Calculated properties

With r2SCAN, we obtain for Hf3Co4Sb3 (P3m1, no. 156) a K0 of 155 GPa.
With r2SCAN, we obtain for Dy4Zn3Al3As9 (P-3m1, no. 164) a K0 of 64 GPa.
With r2SCAN, we obtain for NaGdO2 (I4_1/amd, no. 141) a K0 of 100 GPa.
With r2SCAN, we obtain for Pd4Ag3Hg (R-3m) a K0 of 139 GPa.